| Formula | Symmetry | System | Theory | Remark | net spin magnetization integrated over the cell [μB] | max. atomic spin moment m_s [μB] |
|---|---|---|---|---|---|---|
| LiZnPS₄ | I-4 | neutral point defect Liᵢ, 35-site supercell | PW91 | doubtful: the moment doesn't fit the electron count, so bands are partly filled on this k-mesh | 0.533 | 0.021 |